Calculated properties

| Compound | Symmetry | System | Theory | Remark | Result |
|---|---|---|---|---|---|
| CoNiAgAl3 intermetallic | P4mm | - | DFT (PBEsol) | - | DOS within ~0.4 eV of EF 0.394 states/eV per atom; near-EF spin polarization 5.90 %; largest atomic spin magnetic moment 0.451 μB; energy relative to the I4/mmm ordering with 100% unlike pairs -13.72 meV per atom |
| ReWCr10 intermetallic | P-1 | biaxially strained by +2% in the (001) plane | DFT (PBEsol) | - | DOS within ~0.4 eV of EF 0.911 states/eV per atom; strain-induced change in total energy 14.77 meV per atom; mean in-plane stress σ∥ (positive = tensile) 9.493 GPa |
| Bi2Sn3Sb6 | R3m | at 2 GPa | r2SCAN meta-GGA | - | DOS within ~0.4 eV of EF 0.367 states/eV per atom |
| Sc2CrCu9 intermetallic | P4/mmm | using the Sc2CrNi9 cell parameters | DFT (PBEsol) | - | DOS within ~0.4 eV of EF 0.675 states/eV per atom; near-EF spin polarization -2.80 %; largest atomic spin magnetic moment 3.195 μB |
| Zr4VMo5Ir2 intermetallic | Amm2 | - | DFT (PBEsol) | - | DOS within ~0.4 eV of EF 0.820 states/eV per atom |
| Fe4Pd4Ni5 | I4/m | - | BEEF-vdW | - | DOS within ~0.4 eV of EF 0.852 states/eV per atom; near-EF spin polarization -65.00 %; largest atomic spin magnetic moment 2.937 μB |
| Sn6Ge7C3 | Pm | - | r2SCAN meta-GGA | - | DOS within ~0.4 eV of EF 0.234 states/eV per atom |
| MoWRu2Ni4Si10 | C2 | - | HSE06 hybrid DFT | - | DOS within ~0.4 eV of EF 0.234 states/eV per atom |
| indium(III) antimonide | Cmcm | - | DFT-LDA | - | DOS within ~0.4 eV of EF 0.413 states/eV per atom |
| Hf3TaAu8 | Immm | - | DFT-LDA | - | DOS within ~0.4 eV of EF 0.394 states/eV per atom |
| In4Sn4Bi3Sb | P-43m | at 1 GPa | HSE06 hybrid DFT | doubtful | DOS within ~0.4 eV of EF 0.232 states/eV per atom |
| TaTiNbMo3 intermetallic | P21/m | - | DFT-LDA | - | DOS within ~0.4 eV of EF 0.970 states/eV per atom |
| Hf4Ta4Ti7Mn intermetallic | P-43m | using the Hf4Ta4MnRu7 cell parameters | r2SCAN meta-GGA | - | DOS within ~0.4 eV of EF 1.363 states/eV per atom |
| V9Nb4 | R-3m | - | HSE06 hybrid DFT | - | DOS within ~0.4 eV of EF 0.805 states/eV per atom |
| Mo2AsP | Pmm2 | - | DFT (PBEsol) | - | DOS within ~0.4 eV of EF 0.437 states/eV per atom |
| Ni12In2AlGa intermetallic | I4/mmm | biaxially strained by -2.4% in the (001) plane | r2SCAN meta-GGA | - | DOS within ~0.4 eV of EF 0.693 states/eV per atom; near-EF spin polarization -47.99 %; largest atomic spin magnetic moment 0.406 μB |
| Ba3Sr3Pb2SbGe3 | C2 | -2% biaxial strain in the (010) plane | HSE12s | - | DOS within ~0.4 eV of EF 0.443 states/eV per atom |
| In7PBi4Sb2 | R3m | - | HSE06 hybrid DFT | - | DOS within ~0.4 eV of EF 0.061 states/eV per atom |
| Ta4Se3S5 | R3m | - | HSE06+D3(BJ) | - | DOS within ~0.4 eV of EF 0.374 states/eV per atom |
| NiRhSi3Ge | P2/m | - | DFT-LDA | doubtful: the average over energy may be far from the value at the Fermi level itself, and can even change the other way | DOS within ~0.4 eV of EF 0.274 states/eV per atom |
| titanium niobium sulfide TiNb3S8 | P-3m1 | biaxially strained by -1% in the (0001) plane | GFN1-xTB (tight binding) | doubtful: the cell isn't fully relaxed | DOS within ~0.4 eV of EF 0.986 states/eV per atom; strain-induced change in total energy 3.773 meV per atom; mean in-plane stress σ∥ (positive = tensile) -1.424 GPa |
| In2GaAs3 | C2/m | +2% biaxial strain in the (001) plane, other dimensions held | TASK | - | DOS within ~0.4 eV of EF 0.273 states/eV per atom |
| gold tin bismuth antimonide Au4Sn2BiSb | P2 | - | DFT-LDA | - | DOS within ~0.4 eV of EF 0.459 states/eV per atom |
| vanadium titanium rhenium sulfide V2TiReS8 | Amm2 | - | BEEF-vdW | - | DOS within ~0.4 eV of EF 0.510 states/eV per atom |
| C14 Cr2Ti | - | ε_biax = -3% in the (0001) plane, all other strains zero | HSE06 hybrid DFT | - | DOS within ~0.4 eV of EF 0.433 states/eV per atom; strain-induced change in total energy 40.95 meV per atom; mean in-plane stress σ∥ (positive = tensile) -18.04 GPa |
| Mn13Fe3 intermetallic | Amm2 | biaxially strained by +2.4% in the (100) plane | HSE06 hybrid DFT | doubtful: the run may have ended in a false, metastable or unconverged electronic or spin state | DOS within ~0.4 eV of EF 0.351 states/eV per atom; near-EF spin polarization -36.66 %; largest atomic spin magnetic moment 3.575 μB |
| Pb4Si7C | Pm | - | SG4 | - | DOS within ~0.4 eV of EF 0.262 states/eV per atom |
| Ta3Nb3W4Mo4 intermetallic | Amm2 | Amm2 ordering, 67% unlike pairs | r2SCAN meta-GGA | - | DOS within ~0.4 eV of EF 0.608 states/eV per atom; relative energy E_rel (reference: Cmmm ordering) -0.022 meV per atom |
| molybdenum trisulphide | P-421m | - | r2SCAN meta-GGA | - | DOS within ~0.4 eV of EF 0.533 states/eV per atom |
| MnNi5Cu6 intermetallic | Immm | under 6 GPa pressure | r2SCAN meta-GGA | - | DOS within ~0.4 eV of EF 0.824 states/eV per atom; near-EF spin polarization -41.71 %; largest atomic spin magnetic moment 3.789 μB |
| terbium platinum arsenide TbPtAs | F-43m | - | optPBE-vdW | - | DOS within ~0.4 eV of EF 1.648 states/eV per atom; near-EF spin polarization -94.79 %; largest atomic spin magnetic moment 5.779 μB |
| AgGaTe2 | Amm2 | -0.8% uniaxial strain along [010] | DFT (PBEsol) | - | DOS within ~0.4 eV of EF 0.264 states/eV per atom; strain-induced change in total energy 0.187 meV per atom; longitudinal stress in uniaxial tension (+) or compression (−) -0.266 GPa |